Computed values

gaseous HfCl3(NMe2); PBE0-D3(BJ); dipole moment μ: 3.27 D; highest occupied molecular orbital (HOMO) energy: -7.31 eV; calculated ε_LUMO − ε_HOMO: 5.87 eV; zero-point vibrational energy (ZPVE): 223.6 kJ mol⁻¹; standard entropy S° at 298 K: 450 J/(mol K); harmonic frequency of the strongest IR band: 381 cm^-1
the gas-phase dissociative ionization e⁻ + PbOF → PbF⁺ + O + 2 e⁻; PBE0-D3(BJ)//ωB97X-D3(BJ) (remark: not checked against measurements); thermodynamic energy threshold E_thr at 0 K: 10.25 eV
SiBr3CH3 surface species on C54-TiSi2(131) with Si and Ti in the outermost layer (axis lengths a < b < c); rev-vdW-DF2 (remark: this method missed its lab check); E_ads (negative if bound): -1.16 eV; E_f (vs. CH4(g), SiH4(g), HBr(g), H2(g)): -3.41 eV
amorphous HfO2, reaction Hf-O + H2 → Hf-H + H-O of one molecule with one Hf-O bond, at one 1.91 Å bond picked for a low product, with the attacked Hf bonded to 6 O, and the leaving O to 2 Hf at an angle of 140° to the bond; PBE0-D3(BJ) on r2SCAN+rVV10 geometries (remark: a learned potential made the glass); calculated Γ-point band gap of the cell before the molecule is introduced: 6.33 eV; calculated Γ-point band gap of the supercell in the pre-reaction complex: 6.31 eV